Computed values

formula & system & theory & remark & log10(r_net / s⁻¹) per site at 150 °C, competing reactions neglected & log10(r_net / s⁻¹) per site at 250 °C, competing reactions neglected & log10(r_net / s⁻¹) per site at 350 °C, competing reactions neglected \\
\hline
non-crystalline HfO2 with 6.7 surface OH groups per square nanometer & reaction O-H* + HfCp(OMe)3 → O-Hf(C5H5)(OMe)2* + MeOH (HfCp(OMe)3 = (cyclopentadienyl)trimethoxohafnium) at a full inhibitor layer of acetic acid (bound by AcOH + OH* → C2H3O2* + H2O; 6.7 per nm²), less one molecule per cell,, 1.19 nm² cell, gas at 10 Pa & transition-state theory on rev-vdW-DF2//r2SCAN+rVV10 & not checked against measurements; a spectator ligand has slipped on or left its metal; an unconfirmed saddle; one patch of a glass that a learned potential made; other bonds change too; with estimated vibrations & -10.3 & -9.8 & -9.4 \\